Simulation summary

When Au5Cu (P-62m) (at the lattice parameters of Au5Ag) is calculated with r2SCAN+SOC, the density of states within about 0.2 eV of the Fermi energy is 0.304 states/eV per atom.
We ran DFT-PBEsol on ZrTaMoSi6 (P2) and found that its ρ(300 K) is 32 uOhm cm.
When Na2RhO2F (P-3m1) is calculated with DFT-HSE06, the calculated E_g^dir is 3.628 eV and the hole effective mass (harmonic mean over directions) is 6.059 mₑ.
When Mo4Ag (I4/m) is calculated with DFT-r2SCAN, the E_f is 0.4 eV atom⁻¹.